Simulation summary

monoclinic hafnium dioxide, complex formed by Lu incorporated on the Hf sublattice and Nb incorporated on the Hf sublattice, charge -1, spin 1/2, about C1 symmetry, nucleus: Hf with 7 O at 2.06 to 2.25 Å, 3.44 Å from the atom with the most spin by HSE06 (remark: hardly checked against measurements for such a metal; the isotropic part lacks core polarization) -> isotropic hyperfine coupling constant of ¹⁷⁷Hf 7.59 MHz, ¹⁷⁷Hf anisotropic hyperfine parameter b (A∥ = a + 2b) -0.17 MHz